Simulation summary

low-density non-crystalline InGaZnO4 (mass density 5.24 g/cm³), In atom (with a share of the trapped electrons; neighbours O at 2.04 and 2.19 Å; nearest metal In at 2.86 Å; 1.75 Å from the defect) at an O vacancy (charge 0; the missing O was bonded to 2 In and 2 Zn; nearest metals In at 1.8 Å, In at 2.2 Å, Zn at 2.5 Å and Zn at 2.6 Å) / LAK ΔSCF on r²SCAN geometries (remark: not checked against measurements; a learned potential made the glass) / indium 3d core-level binding energy minus its mean value in the film without defects: 0.70 eV